Computed values

We ran r2SCAN on Rh8Al7Sb [Fd-3m] (far pair) and found that its minimum distance between the two antimony atoms is 5.231 Å.

We ran r2SCAN on Ge6Si9Sb [C2/m] (far pair) and found that its minimum distance between the two antimony atoms is 4.550 Å.